According to transition-state theory on rev-vdW-DF2//r2SCAN+rVV10 (no better than guessing on published processes), the initial uptake of methoxo(methyl)bis(methylcyclopentadienyl)hafnium with no inhibitor on pristine Cu(111) against a methylated amorphous SiO₂ model of SiOCH bearing 2.8 Si-CH₃ and 1.4 OH groups per nm² (precursor at 10 Pa) (remark: this method missed its lab check on sticking probabilities; first steps on ideal surfaces, not a film's selectivity; one patch of a glass that a learned potential made; the limits are for a further step that takes 1 s or no time; the slab may have a lower form; this approach missed its lab check on selectivity; uptake on Cu(111) may be too high) has a lower limit of log10 r_uptake(Cu(111)) − log10 r_uptake(SiOCH) at 150 °C of -8.1, a lower limit of log10 r_uptake(Cu(111)) − log10 r_uptake(SiOCH) at 250 °C of -6.4, a lower limit of log10 r_uptake(Cu(111)) − log10 r_uptake(SiOCH) at 350 °C of -5.2, an orders of magnitude by which uptake on Cu(111) is faster than on SiOCH at 150 °C, upper limit of 0.1, an orders of magnitude by which uptake on Cu(111) is faster than on SiOCH at 250 °C, upper limit of 0.3 and an orders of magnitude by which uptake on Cu(111) is faster than on SiOCH at 350 °C, upper limit of 0.5.